amorphous Te0.5Ge0.26Se0.24 was studied in r2SCAN with HSE06's shift (remark: a learned potential made the glass; this method failed a lab check: Tauc gap, between like materials), where its computed band gap energy by the Tauc method equals 0.860 eV.
amorphous hafnium silicon oxynitride (Hf0.95Si0.05O0.8N0.8) was studied in r2SCAN with HSE06's shift (remark: a learned potential made the glass), where its computed band gap energy by the Tauc method equals 3.26 eV and its optical constant n at 633 nm equals 2.474.
Within r2SCAN with HSE06's shift, amorphous Ta0.56Nb0.3Ge0.14O2.43 (remark: a learned potential made the glass) is found to have a computed band gap energy by the Tauc method of 4.39 eV and an optical constant n at 633 nm of 2.082.
amorphous B0.65Li0.27Al0.08O1.23 was studied in r2SCAN with HSE06's shift (remark: a learned potential made the glass), where its computed band gap energy by the Tauc method equals 7.22 eV and its optical constant n at 633 nm equals 1.526.
Within r2SCAN with HSE06's shift, amorphous Se0.6Ge0.25Te0.15 (remark: a learned potential made the glass; this method failed a lab check: Tauc gap, between like materials) is found to have a computed band gap energy by the Tauc method of 1.35 eV.
Within r2SCAN with HSE06's shift, amorphous Ga0.42Si0.3W0.2In0.08O1.95 (remark: a learned potential made the glass) is found to have a computed band gap energy by the Tauc method of 4.53 eV and an optical constant n at 633 nm of 1.722.
amorphous Al0.38Hf0.38Ta0.24O1.93 was studied in r2SCAN with HSE06's shift (remark: a learned potential made the glass), where its computed band gap energy by the Tauc method equals 4.93 eV and its optical constant n at 633 nm equals 1.987.
amorphous Si0.66Al0.24Ca0.1O1.78 was studied in r2SCAN with HSE06's shift (remark: a learned potential made the glass), where its computed band gap energy by the Tauc method equals 6.73 eV and its optical constant n at 633 nm equals 1.532.